Computed values

According to HSEsol, TaGaO3 (C2/m) has a heat of formation of -2.26 eV/atom.